Calculated properties

At the PBEsol ΔSCF on r2SCAN+rVV10 geometries level, a C atom (in C2H2; bonded to H and C, and to O of the surface) of reacted C2H2 (turned into C2H3O (with OH from the slab, on Al)) on am-Al2O3 with a surface OH concentration of 7.2 per nm² (surface coverage 0.90 nm⁻²) (remark: one small patch, and a learned potential made the glass; the surface is metastable, as it has a lower form; other products may be lower) shows a binding energy E_b of the carbon 1s level with respect to the vacuum level of the surface without adsorbates (calibrated to one measured line) of 290.94 eV.
At the r2SCAN+rVV10 level, a short-circuited capacitor of tetragonal P4mm KNbO3(001) with TiN(001) electrodes (17 cation planes thick, ending in KO, rock-salt TiN strained to fit the film, abrupt single-domain model, polarity named as it started) (remark: not checked against measurements; the electrode is strained by up to 6.0%; the film lost most of its polarization as it relaxed) shows an out-of-plane strain at the film centre with respect to bulk constrained to the same in-plane lattice of -0.9 %.